Simulation summary

formula  case  theory  remark  ground-state intrinsic atomic orbital (IAO) charge on the silicon atom [e]
HfO2/SiO2 on Si0.75Ge0.25(001) pseudomorphically strained to Si  Si atom (bonded to 2 Si at 2.35 to 2.37 Å, 1 Ge at 2.39 Å and 1 Sb at 2.56 Å; bonded to the added Sb; 1.8 Å into the Si0.75Ge0.25 from the Si0.75Ge0.25/SiO2 interface at the channel's upper face) at a Si dangling bond (backed by one Ge, one O and one Si) with Sb in place of the Si (charge 0; 0.3 Å into the Si0.75Ge0.25 from the Si0.75Ge0.25/SiO2 interface at the channel's upper face) in a stack  HSE  one small model of the interface; the alloy is an ordered stand-in  -0.13
a-Al2O3-coated a-SiO2  Si atom (bonded to 4 O at 1.58 to 1.81 Å; 2.4 Å from the defect's centre; 4.5 Å into the amorphous SiO2 from the interface) at an O vacancy (charge +2; 2.9 Å into the amorphous SiO2 from the interface) in a stack  HSE  one small model of the interface  1.85
La-doped HfO2/SiO2 on Si(001)  Si atom (bonded to 1 B at 2.08 Å and 3 Si at 2.38 to 2.46 Å; bonded to the added B; 1.6 Å into the Si from the Si/SiO2 interface at the channel's lower face) at a Si dangling bond (backed by two Si and one O) with B in place of the Si (charge 0; 1.0 Å into the Si from the Si/SiO2 interface at the channel's lower face) in a stack  HSE  one small model of the interface  0.02
SiO2 on (001)-oriented Si0.5Ge0.5 strained to match the silicon lattice  Si atom (bonded to 1 H at 1.46 Å and 3 O at 1.62 to 1.64 Å; bonded to the added H; 2.0 Å into the amorphous SiO2 from the interface) at interstitial H (charge 0; spin moment 1 μB; 1.8 Å into the amorphous SiO2 from the interface) in a stack  HSE  one small model of the interface; the alloy is an ordered stand-in  1.59
SiO2 on (001)-oriented Si0.75Ge0.25 strained to match the silicon lattice  Si atom (bonded to 1 H at 1.70 Å, 3 Si at 2.32 to 2.33 Å and 1 Ge at 2.56 Å; bonded to the added H; 7.7 Å into the Si0.75Ge0.25 from the interface) at interstitial H (charge -1; 8.7 Å into the Si0.75Ge0.25 from the interface) in a stack  HSE  one small model of the interface; the alloy is an ordered stand-in  0.08
o-phase Hf0.5Zr0.5O2(100) on an amorphous SiO2 layer  Si atom (bonded to 4 O at 1.58 to 1.69 Å; 3.2 Å from the defect's centre; 1.0 Å into the amorphous SiO2 from the interface) at an O vacancy with added Cl (charge +3; 0.5 Å into the amorphous SiO2 from the interface) in a stack  HSE  one small model of the interface; the alloy is an ordered stand-in  1.76
Si(001)–HfO2 interface  Si atom (bonded to 4 Si at 2.34 to 2.62 Å; 0.6 Å from the defect's centre; 4.2 Å into the Si from the interface) at a Si vacancy (charge 0; 4.6 Å into the Si from the interface) in a stack  HSE  one small model of the interface; atoms move off their sites; the defect has rebonded away from its first site  0.02
a-SiO2-coated a-InGaZnO4  Si atom (bonded to 5 O at 1.69 to 1.79 Å; bonded to the added O; 2.1 Å into the amorphous SiO2 from the interface) at interstitial O (charge -2; 1.6 Å into the amorphous SiO2 from the interface) in a stack  HSE  one small model of the interface; includes a wider rearrangement of the stack; atoms move off their sites  1.72
SiO2 on Si(001) under 1.5% biaxial compression  Si atom (bonded to 3 Si at 2.36 to 2.38 Å; 0.0 Å from the defect's centre; 0.5 Å into the Si from the interface) at a Si dangling bond (backed by three Si) (charge -1; 0.5 Å into the Si from the interface) in a stack  HSE  one small model of the interface  -0.29